Computed values

With PET-MAD-S 1.6 (machine-learned potential), we obtain for TiWN (No. 129) an E_form of -0.4 eV per atom. With PBE, we obtain for V3HfCN3 (No. 99) (remark: doubtful: it includes the strain energy of another functional's geometry) an E_form of -1.0 eV per atom. Calculations on Al2Ge (No. 140) with PBE (remark: doubtful: it includes the strain energy of another functional's geometry) yield an E_form of 0.1 eV per atom. Calculations on Sn2GeSi (No. 115) with PBEsol yield an E_form of 0.1 eV per atom.